Calculated properties

[DFT-LDA] Ba2SbSnP(010) surface [P21/m], 4.6 Å thick: ionization potential (IP) = 3.9 eV
[DFT (PBEsol)] SnNa4Se4(001) surface [P-421c], 14.5 Å thick: ionization potential (IP) = 5.6 eV
[BLYP] AgRbC2(110) surface [P4/mmm], 18.9 Å thick: ionization potential (IP) = 4.8 eV
[r2SCAN meta-GGA] LiCNS(010) surface [Pnma], 9.1 Å thick: ionization potential (IP) = 6.3 eV
[HSE06 hybrid DFT] lutetium sesquitelluride(11-20) surface [R-3], 7.3 Å thick: ionization potential (IP) = 5.5 eV
[HSE06 hybrid DFT] Sb2OS2 [Cmc21], (110) surface, 3.7 Å film: ionization potential (IP) = 6.2 eV
[r2SCAN meta-GGA] Zn4HgS2Te3(010) surface [Cm], 4.1 Å thick: ionization potential (IP) = 5.8 eV
[HSE06 hybrid DFT] Hg2MgSSe2(010) surface [Cmc21], 3.6 Å thick: ionization potential (IP) = 6.1 eV